DFT results

CoTi2O5 (Cmcm) (ion: Li, by: interstitial, directions: 1) was studied in r²SCAN+U (on a learned potential's structures, which DFT didn't relax again where its forces were small, with any size correction from that potential's own relaxations), where its migration barrier for interstitial Li along the easiest path equals 0.488 eV.